Calculations on GeSi2 (C2/m) (biaxially strained by -3% in the (001) plane) with Tersoff (force field) yield an atomic volume of 20.1 Å³ per atom.

With MACE-MPA-0 (machine-learned potential), we obtain for MgSiAs2 (R-3m) an atomic volume of 18.8 Å³ per atom.

With PET-MAD-S 1.6 (machine-learned potential), we obtain for Ni2GaAl (P4/mmm) (-2% biaxial strain in the (110) plane) an atomic volume of 11.7 Å³ per atom.

Calculations on PdNi (P4mm) with DFT-PBEsol yield an atomic volume of 12.6 Å³ per atom.